When HfAu3 (Pmmn, #59) (with the a axis shorter than b) is calculated with LAK (remark: not checked against measurements), the total Fermi surface area, summed over both spins is 21.8 Å⁻², the vF (Fermi-surface average) is 6.68 ×10⁵ m/s and the electronic density of states at the Fermi energy, N(EF) is 0.388 states/(eV atom).

We ran HSE06 on WPt2 (Immm, #71) (remark: not checked against measurements) and found that its total Fermi surface area, summed over both spins is 32.6 Å⁻², its vF (Fermi-surface average) is 7.88 ×10⁵ m/s and its electronic density of states at the Fermi energy, N(EF) is 0.458 states/(eV atom).